Calculated properties

compound & symmetry & functional & bulk modulus [GPa] \\
\hline
ZnSb2 & Pbca & DFT-r2SCAN & 44 \\